Computed values

Q: What does WC give for CsClF2 (No. 166) (remark: doubtful)?
A: The orientationally averaged effective hole mass (harmonic average) is 4.206 m0.